Nb3B4 (Immm), (010) facet, 8.2 Å film
functional: DFT-PBEsol
WF: 4.42 eV
measured: Nb3B4 (Immm): work function 3.89 eV (298 K)

SrMgPd2Ga (I-4m2), (100) facet, 6.3 Å film
functional: HISS+SOC
WF: 3.60 eV